PBEsol gives Ta replacing Ti (14-fold site) in Ti<sub>6</sub>Ga<sub>2</sub>C in P-62m, No. 189 (1-in-18 replacement) a substitution energy of 0.29 eV. optB88-vdW predicts that Ta replacing Hf in Hf<sub>2</sub>V<sub>3</sub>Fe in R-3m, No. 166 (1-in-8 replacement) (remark: doubtful: it includes the strain energy of another functional's geometry) has a substitution energy of -0.11 eV.